Simulation summary

In2S2Se (Imm2) by PET-OMAD-S (machine-learned potential) => bulk modulus K 23 GPa
LiHfCu4 intermetallic (F-43m) by HSE06 => bulk modulus K 109 GPa
YPt3P (P4mm) by PET-OMat-S (machine-learned potential) => bulk modulus K 159 GPa
BaAgGa6 (P4/mmm) by PBEsol => bulk modulus K 62 GPa
InVSe2 (P-6m2) by PBEsol => bulk modulus K 57 GPa
CuAl4GaO8 (R3m) by PBEsol => bulk modulus K 200 GPa
CaHP (Pnma) by PET-MAD-S 1.6 (machine-learned potential) => bulk modulus K 48 GPa
Zr6Cr3NiIr2 intermetallic (Cmmm) by SevenNet-0 (machine-learned potential) => bulk modulus K 178 GPa
tin titanium oxide (Sn2TiO4) (P-3m1) by MACE-MPA-0 (machine-learned potential) => bulk modulus K 65 GPa
Rh7In intermetallic (Fm-3m) by LDA => bulk modulus K 281 GPa
barium lead molybdenum oxide (BaPbMo2O8) (I-4) by PBEsol => bulk modulus K 68 GPa
Mg2B2C (C2/m) by HSEsol => bulk modulus K 79 GPa
LaPd4In2 intermetallic (I4/mmm) by PBEsol => bulk modulus K 124 GPa
zirconium titanium nitride (ZrTi5N6) (P-3m1) by PET-OMAD-S (machine-learned potential) => bulk modulus K 265 GPa
yttrium indium nitride (YIn4N5) (I-4m2) by PET-MAD-S 1.6 (machine-learned potential) => bulk modulus K 130 GPa
Sc4IrAu (P4/mmm) by PET-OMat-S (machine-learned potential) => bulk modulus K 79 GPa